DFT results

* CaY2Ge (R-3m): r²SCAN highest magnetic moment on any atom 0.10 μB, saturation magnetisation μ_0M_s 0.05 T, Fermi-level spin polarization magnitude 25 %, energy of the lowest non-ferromagnetic order relative to the ferromagnetic state 26 meV per magnetic atom
* CaY2Co2 (R-3m): PBEsol (remark: the magnetic order is undecided) highest magnetic moment on any atom 0.30 μB, saturation magnetisation μ_0M_s 0.03 T, Fermi-level spin polarization magnitude 42 %, energy of the lowest non-ferromagnetic order relative to the ferromagnetic state 0.0 meV per magnetic atom
* Gd2SnO2I4 (I4/mmm): r2SCAN+rVV10 highest magnetic moment on any atom 6.85 μB, saturation magnetisation μ_0M_s 0.00 T, energy of the lowest non-ferromagnetic order relative to the ferromagnetic state -5 meV per magnetic atom
* Mn3SeS2 (I4/mmm): r2SCAN+rVV10 highest magnetic moment on any atom 4.28 μB, saturation magnetisation μ_0M_s 0.00 T, energy of the lowest non-ferromagnetic order relative to the ferromagnetic state -112 meV per magnetic atom
* Ca2LaPd (Pnma): r²SCAN highest magnetic moment on any atom 0.08 μB, saturation magnetisation μ_0M_s 0.04 T, Fermi-level spin polarization magnitude 9 %, energy of the lowest non-ferromagnetic order relative to the ferromagnetic state 8 meV per magnetic atom
* KFeSe2 (C2/c): r2SCAN+rVV10 highest magnetic moment on any atom 3.31 μB, saturation magnetisation μ_0M_s 0.00 T [measured: ordered moment = 3 μB (for Fe, moment perpendicular to chain)]
* CsNb9Se18 (P-3m1): r²SCAN (remark: the magnetic order is undecided) highest magnetic moment on any atom 0.28 μB, saturation magnetisation μ_0M_s 0.03 T, Fermi-level spin polarization magnitude 9 %, energy of the lowest non-ferromagnetic order relative to the ferromagnetic state 0.0 meV per magnetic atom
* MnPt4 (I4/m): r²SCAN highest magnetic moment on any atom 4.07 μB, saturation magnetisation μ_0M_s 0.00 T, Fermi-level spin polarization magnitude 0.0 %, energy of the lowest non-ferromagnetic order relative to the ferromagnetic state -74 meV per magnetic atom
* n = 3 Ruddlesden-Popper Ca4Mn3O10: r2SCAN+U highest magnetic moment on any atom 2.53 μB, saturation magnetisation μ_0M_s 0.00 T, energy of the lowest non-ferromagnetic order relative to the ferromagnetic state -24 meV per magnetic atom
* La4Mg2Be3Si5 (Amm2): r²SCAN (remark: the magnetic order is undecided) highest magnetic moment on any atom 0.17 μB, saturation magnetisation μ_0M_s 0.06 T, Fermi-level spin polarization magnitude 0.0 %
* Li4MnOF4 (I4/mmm): r2SCAN+U highest magnetic moment on any atom 4.12 μB, saturation magnetisation μ_0M_s 0.00 T, energy of the lowest non-ferromagnetic order relative to the ferromagnetic state -64 meV per magnetic atom
* Hf2TiSb (Cmcm): r²SCAN highest magnetic moment on any atom 0.98 μB, saturation magnetisation μ_0M_s 0.18 T, Fermi-level spin polarization magnitude 13 %, energy of the lowest non-ferromagnetic order relative to the ferromagnetic state 4 meV per magnetic atom
* GdIr2Si2 (P4/nmm): r²SCAN highest magnetic moment on any atom 7.09 μB, saturation magnetisation μ_0M_s 0.00 T, Fermi-level spin polarization magnitude 0.0 %, energy of the lowest non-ferromagnetic order relative to the ferromagnetic state -7 meV per magnetic atom
* RbF2 (I4/mmm): r2SCAN+rVV10 highest magnetic moment on any atom 0.48 μB, saturation magnetisation μ_0M_s 0.00 T, energy of the lowest non-ferromagnetic order relative to the ferromagnetic state -1 meV per magnetic atom
* LiRh6Be3Si (P-6m2): r²SCAN (remark: the magnetic order is undecided) highest magnetic moment on any atom 0.16 μB, saturation magnetisation μ_0M_s 0.00 T, Fermi-level spin polarization magnitude 0.0 %, energy of the lowest non-ferromagnetic order relative to the ferromagnetic state -0.4 meV per magnetic atom
* rock-salt MnO (Fm-3m): r2SCAN+U highest magnetic moment on any atom 4.25 μB, saturation magnetisation μ_0M_s 0.00 T, energy of the lowest non-ferromagnetic order relative to the ferromagnetic state -71 meV per magnetic atom [measured: ordered moment = 4.58 μB (for Mn)]
* TiCrC2 (P63/mmc): r²SCAN (remark: the magnetic order is undecided) highest magnetic moment on any atom 0.32 μB, Fermi-level spin polarization magnitude 0.0 %, energy of the lowest non-ferromagnetic order relative to the ferromagnetic state 0.0 meV per magnetic atom
* W3Mn3C (Fd-3m): r²SCAN highest magnetic moment on any atom 2.91 μB, saturation magnetisation μ_0M_s 0.40 T, Fermi-level spin polarization magnitude 9 %
* NbVB4 (Immm): r²SCAN highest magnetic moment on any atom 0.73 μB, saturation magnetisation μ_0M_s 0.00 T, Fermi-level spin polarization magnitude 0.0 %, energy of the lowest non-ferromagnetic order relative to the ferromagnetic state -14 meV per magnetic atom
* SrYS2 (P63/mmc): r²SCAN (remark: the magnetic order is undecided) highest magnetic moment on any atom 0.19 μB, Fermi-level spin polarization magnitude 2 %
* Ba2RhGe (P4/nmm): r²SCAN highest magnetic moment on any atom 0.10 μB, saturation magnetisation μ_0M_s 0.04 T, Fermi-level spin polarization magnitude 16 %, energy of the lowest non-ferromagnetic order relative to the ferromagnetic state 93 meV per magnetic atom
* lithium hexafluoroferrate (R3): r2SCANh highest magnetic moment on any atom 4.07 μB, saturation magnetisation μ_0M_s 0.00 T, energy of the lowest non-ferromagnetic order relative to the ferromagnetic state 0.0 meV per magnetic atom
* EuGdAlO4 (I4mm): r²SCAN highest magnetic moment on any atom 6.81 μB, saturation magnetisation μ_0M_s 0.00 T, Fermi-level spin polarization magnitude 76 %
* Mo2MnB2 (P4/mbm): r²SCAN highest magnetic moment on any atom 2.75 μB, saturation magnetisation μ_0M_s 0.00 T, Fermi-level spin polarization magnitude 0.0 %, energy of the lowest non-ferromagnetic order relative to the ferromagnetic state -21 meV per magnetic atom